DFT results

With rVV10, we obtain for a (10-10) slab of ScHf<sub>3</sub> [P6<sub>3</sub>/mmc, no. 194] (film 11.1 angstroms in thickness) (remark: doubtful: it includes the strain energy of another functional's geometry) a surface energy σ of 1.82 J m⁻².
When W (Im-3m) is measured, the mean surface energy is 2.8 J/m² (crystal-vapor). Calculations on a (1 1 1) slab of body-centered cubic tungsten (film 10.1 angstroms in thickness) with RPBE (remark: doubtful: it includes the strain energy of another functional's geometry) yield a surface energy σ of 3.48 J m⁻².
Calculations on a (1 0 0) slab of KLiZnS<sub>2</sub> [I-4m2, no. 119] (film 5.9 angstroms in thickness) with MS2 (remark: doubtful: it includes the strain energy of another functional's geometry) yield a surface energy σ of 0.73 J m⁻².
With GGA-PBE, we obtain for a (0001) slab of KMo<sub>3</sub>S<sub>3</sub> [P6<sub>3</sub>/m, no. 176] (film 8.8 angstroms in thickness) (remark: doubtful: it includes the strain energy of another functional's geometry) a surface energy σ of 1.05 J m⁻².
Calculations on the (11-20) surface of CdHgSTe [P3m1] (8.9 Å film) with PET-MAD-S 1.6+D3(BJ) (machine-learned potential) yield a surface energy σ of 0.26 J m⁻².
With optB88-vdW, we obtain for a (1 0 0) slab of ordered In<sub>0.8</sub>Ga<sub>0.2</sub>Sb [I-4m2, no. 119] (film 7.0 angstroms in thickness) (remark: doubtful: it includes the strain energy of another functional's geometry) a surface energy σ of 0.51 J m⁻².
With LAK, we obtain for a (10-10) slab of hexagonal sodium bismuthide [P6<sub>3</sub>/mmc, no. 194] (film 9.4 angstroms in thickness) (remark: doubtful: it includes the strain energy of another functional's geometry) a surface energy σ of 0.59 J m⁻².
Calculations on a (11-20) slab of In<sub>4</sub>NP<sub>2</sub>As [R3m, no. 160] (film 4.1 angstroms in thickness) with DFT-LDA (remark: doubtful: it includes the strain energy of another functional's geometry) yield a surface energy σ of 0.54 J m⁻².
With WC, we obtain for a (0 1 0) slab of In<sub>3</sub>PAsSb [Cm, no. 8] (film 8.9 angstroms in thickness) (remark: doubtful: it includes the strain energy of another functional's geometry) a surface energy σ of 0.53 J m⁻².
With GGA-PBE, we obtain for a (0 1 0) slab of TaW [Cmmm, no. 65] (film 9.2 angstroms in thickness) a surface energy σ of 2.71 J m⁻².
With r²SCAN, we obtain for the (001) surface of WMo2Si6 [C222] (6.6 Å film) a surface energy σ of 2.10 J m⁻².
Calculations on a (1 0 0) slab of Ga<sub>2</sub>AlP<sub>2</sub>As [I-4m2, no. 119] (film 5.9 angstroms in thickness) with GGA-PBEsol yield a surface energy σ of 0.90 J m⁻².
In the lab, Ti (phase not stated) shows a mean surface energy of 1.7 J/m² (high temperature, printed temperature unit doubtful). Calculations on the (110) surface of Ti [Fm-3m] (8.6 Å film) with GGA-PBEsol yield a surface energy σ of 2.07 J m⁻².
With PET-MAD-S 1.6 (machine-learned potential), we obtain for a (0001) slab of beta-germanium nitride [P6<sub>3</sub>/m, no. 176] (film 6.2 angstroms in thickness) a surface energy σ of 2.18 J m⁻².
With GGA-PBE, we obtain for the (110) surface of Ni2GeSi [Pmm2] (4.6 Å film) a surface energy σ of 0.81 J m⁻².
In experiments on HfC (phase not stated), the mean surface energy is 1.825 J/m² (1773 K, multiphase equilibrium). Calculations on a (1 1 0) slab of rock-salt hafnium carbide (film 8.1 angstroms in thickness) with GGA-PBE (remark: doubtful: it includes the strain energy of another functional's geometry) yield a surface energy σ of 3.74 J m⁻².
Calculations on a (1 1 0) slab of ordered Hf<sub>0.5</sub>Zr<sub>0.5</sub>O<sub>2</sub> [I4<sub>1</sub>/a, no. 88] (film 7.1 angstroms in thickness) with MACE-MPA-0 (machine-learned potential) yield a surface energy σ of 0.89 J m⁻².
Experimentally, ZnTe (F-43m) has a surface energy of 0.56 J/m² ((110) face, fracture energy, fracture experiments). Calculations on a (11-20) slab of hexagonal zinc telluride [P6<sub>3</sub>mc, no. 186] (film 8.7 angstroms in thickness) with LDA+U (remark: doubtful: it includes the strain energy of another functional's geometry) yield a surface energy σ of 0.39 J m⁻².
With r²SCAN, we obtain for a (1 1 0) slab of AuInSn<sub>2</sub> [P4/mmm, no. 123] (film 7.3 angstroms in thickness) (remark: doubtful: it includes the strain energy of another functional's geometry) a surface energy σ of 0.32 J m⁻².
With optB88-vdW, we obtain for a (1 1 0) slab of Nb<sub>2</sub>Cr<sub>2</sub>CN [P4mm, no. 99] (film 6.4 angstroms in thickness) (remark: doubtful: it includes the strain energy of another functional's geometry) a surface energy σ of 2.22 J m⁻².
Experimentally, TiO2 (rutile, P42/mnm) has a mean surface energy of 2.2 J/m² (surface enthalpy). With GGA-PBEsol, we obtain for a (1 0 0) slab of rutile (titanium dioxide) (film 4.6 angstroms in thickness) a surface energy σ of 0.77 J m⁻².
Calculations on the (100) surface of FeCo2Pd2 [C2/m] (10.9 Å film) with DFT-LDA (remark: doubtful: it includes the strain energy of another functional's geometry) yield a surface energy σ of 2.78 J m⁻².
Calculations on a (0 1 0) slab of ordered Zr<sub>1.5</sub>Ti<sub>0.5</sub>N [Amm2, no. 38] (film 7.7 angstroms in thickness) with r²SCAN (remark: doubtful: it includes the strain energy of another functional's geometry) yield a surface energy σ of 2.30 J m⁻².
Calculations on a (0 1 0) slab of ordered W<sub>0.8</sub>Mo<sub>0.2</sub> [Fmmm, no. 69] (film 4.5 angstroms in thickness) with PET-OMAD-S (machine-learned potential) yield a surface energy σ of 3.25 J m⁻².